{"compound": "awaruite (Ni3Fe)", "system": "(111) surface, 8.0 Å thin film", "method": "DFT-LDA", "magnetic moment [μB/atom]": 1.16}
{"compound": "Al5PAs4", "space_group": "R3m", "system": "(11-20) surface, 6.0 Å film", "method": "GGA-PBE", "E_vac − E_VBM [eV]": 5.39}
{"compound": "Cs2NbSbW2O12", "space_group": "C2/m", "method": "HSE06 hybrid DFT", "calculated band gap [eV]": 4.27}
{"compound": "ordered Hf0.2Zr0.8N", "space_group": "I4/m", "method": "PET-OMat-S (machine-learned potential)", "C44 [GPa]": 102.5}
{"compound": "NaTl", "space_group": "Fd-3m", "system": "(001) surface, 9.6 Å film", "method": "GGA-PBEsol", "calculated band gap [eV]": 0.00}
{"compound": "Hf2GeSiO8", "space_group": "I-4", "method": "GGA-PBEsol", "crystal density [g/cm³]": 8.119, "avg. NN distance rNN [Å]": 1.787, "cell length a [Å]": 4.788, "lattice parameter c [Å]": 10.45, "mean Hf–neighbor distance (8 nearest neighbors) [Å]": 2.187}
{"compound": "MgZn2O3", "space_group": "I-4m2", "system": "Y substituting for Mg, under -2.4% of biaxial strain in the (001) plane, 1 in 5", "method": "r2SCAN meta-GGA", "substitution energy [eV]": -0.18}
{"compound": "ordered Hf0.5Zr0.5S2", "space_group": "P2/m", "system": "2D slab, 2 ML", "method": "PBE+D3(BJ)", "E_vac − E_VBM [eV]": 6.34}
{"compound": "Hg2PI", "space_group": "R3m", "method": "DFT-LDA", "remark": "doubtful: it includes the strain energy of another functional's geometry", "enthalpy of formation [eV/atom]": -0.14}
{"compound": "hexagonal H4NF", "system": "C_{N} defect, 1 out of 6", "method": "RPBE", "calculated ε(lowest unoccupied) − ε(highest occupied) [eV]": 2.024}
{"compound": "ordered Hf0.5Zr0.5Br4", "space_group": "P2", "system": "Se_{Br} defect (site 2 of 4), 1 out of 32", "method": "PBE+D3(BJ)", "substitution energy [eV]": 2.49}
{"compound": "ordered Hf0.5Ti0.5Br0.5Cl3.5", "space_group": "P1", "method": "PBE+D3(BJ)", "avg. NN distance (Br) [Å]": 2.619}
{"compound": "MoSSe", "space_group": "P3m1", "system": "2D slab, 1 monolayer", "method": "r2SCAN+D3(BJ)", "remark": "doubtful", "EA [eV]": 3.81}
{"compound": "In4AsP2Sb", "space_group": "I-42m", "method": "GGA-PBE", "remark": "doubtful: it includes the strain energy of another functional's geometry", "enthalpy of formation [eV/atom]": -0.19}
{"compound": "TiMo2", "space_group": "Fmmm", "system": "(001) surface, 13.1 Å film", "method": "EAM (force field)", "surface formation energy [J/m²]": 2.29}
{"compound": "In5GaSb6", "space_group": "Cm", "method": "SevenNet-l3i5+D3(BJ) (machine-learned potential)", "G_VRH [GPa]": 12.30, "VRH-averaged elastic modulus E [GPa]": 33.47, "maximum phonon frequency at Γ (simulation cell) [cm^-1]": 187.3, "Poisson's ratio from the Hill-averaged bulk and shear moduli": 0.360, "estimated Vickers hardness (empirical correlation) [GPa]": 1.858, "longitudinal sound speed in the polycrystalline material [km s⁻¹]": 3.169}